crystal & space group & functional & result \\
\hline
Au$_{9}$Hf & C2/m, No. 12 & DFT (r2SCAN) & 450 nm reflectance 56 %; 550 nm reflectance 58 %; 633 nm reflectance 63 %; 650 nm reflectance 64 % \\
Ag3Bi7S12 & C2/m & DFT (r2SCAN) & calculated E$_{g}$ (direct) 0.80 eV; calculated SOC-corrected band gap 0.33 eV \\
AlNi$_{9}$La$_{2}$ & Cmmm, No. 65 & DFT (r2SCAN) & total magnetic moment per atom 0.13 μ_B/atom \\
NdMgPt & P-62m & DFT (r2SCAN) & N(E$_{F}$) 0.80 per eV per atom \\
K$_{2}$TiTeS$_{2}$ & Cmcm & r²SCAN+rVV10 & valence-band separation E$_{v1}$ − E$_{v2}$ 0.30 eV \\
ZnRh$_{4}$Si$_{2}$ & P4/mmm, No. 123 & DFT (r2SCAN) & imaginary dielectric function ε$_{2}$ (interband only) at 3 eV 11; imaginary dielectric function ε$_{2}$ (interband only) at 5 eV 6.6 \\
MnTl$_{2}$RbI$_{6}$ & P1, No. 1 & r²SCAN+U+rVV10 & rubidium electric field gradient (V$_{zz}$) -1.36 ×10²¹ V/m²; rubidium electric field gradient (EFG) asymmetry parameter 0.99; Rb quadrupolar coupling constant C$_{Q}$ (absolute value) 4.38 MHz; highest NQR transition frequency for Rb 2.52 MHz; manganese electric field gradient (V$_{zz}$) -1.90 ×10²¹ V/m²; manganese electric field gradient (EFG) asymmetry parameter 0.34 \\
AlGa$_{4}$Zn$_{3}$Ba$_{2}$ & P$\bar{4}$m2, No. 115 & DFT (r2SCAN) & Ba 5d projected DOS at the Fermi level (states/eV per Ba atom) 0.44; Zn 3d projected DOS at the Fermi level (states/eV per Zn atom) 0.013; Ga 4s projected DOS at the Fermi level (states/eV per Ga atom) 0.033; Ga 4p projected DOS at the Fermi level (states/eV per Ga atom) 0.44; Al 3p projected DOS at the Fermi level (states/eV per Al atom) 0.17 \\